* W2SnTe2S2Se2 in No. 1: r2SCAN+rVV10 computed band gap 0.00 eV
* V6IrRh3 in Amm2: DFT-r2SCAN crystal density 9.868 g/cm3, mean nearest-neighbour distance 2.525 angstrom, unit-cell edge length a 4.159 angstrom, cell length b 4.167 angstrom, lattice parameter c 15.66 angstrom, mean interatomic distance between rhodium and its 4 nearest neighbouring atoms 2.520 angstrom